DFT results

SiSb4Se7 (space group P-3m1, no. 164), on the lattice of SiSb4Te7 / rev-vdW-DF2 / density of states within about 0.4 eV of the Fermi level: 0.337 states/eV per atom / elastic constant C11: 48.78 GPa / elastic constant C12: 4.81 GPa / elastic constant C13: -4.35 GPa / elastic constant C33: -6.77 GPa / elastic constant C44: 3.04 GPa
PbSi4C7 (space group Amm2, no. 38) / DFT (LDA) (remark: doubtful) / density of states within about 0.4 eV of the Fermi level: 0.305 states/eV per atom
NpCu4Al8 (space group I4/mmm) / DFT-PBEsol (remark: doubtful) / density of states within about 0.4 eV of the Fermi level: 0.663 states/eV per atom / spin polarisation near the Fermi level: 58.42 %
PdMoO4 (space group P2/c, no. 13) / optB88-vdW / density of states within about 0.4 eV of the Fermi level: 0.463 states/eV per atom
Ag2NiRhAl2 (space group P4mm, no. 99), at 5 GPa / DFT-r2SCAN / density of states within about 0.4 eV of the Fermi level: 0.560 states/eV per atom
Ni8AgAu3 (space group P-6m2, no. 187) / optPBE-vdW / density of states within about 0.4 eV of the Fermi level: 1.794 states/eV per atom / spin polarisation near the Fermi level: -47.61 % / largest spin moment on one atom: 0.453 μB
TaWSSe3 (space group P-3m1, no. 164), at 8 GPa / BEEF-vdW / density of states within about 0.4 eV of the Fermi level: 0.351 states/eV per atom
C14H10N4S4 (space group C2/m, no. 12) / rVV10 / density of states within about 0.4 eV of the Fermi level: 0.179 states/eV per atom